PBE+D3 run on KZn2BO3Cl2 [R32], +0.8% biaxial strain in the (0001) plane finished: calculated E_g^dir = 4.256 eV
PBEsol run on Ni3Co2Ru3 [P-4m2, tetragonal] finished: ΔH_f = 0.13 eV/atom
PBE0 run on hexagonal lanthanum oxysulfide, (0001) biaxial strain, ε = +1.5% finished: calculated E_g^dir = 5.277 eV
optB88-vdW run on WSeTe [P63mc] finished: ΔH_f = -0.26 eV/atom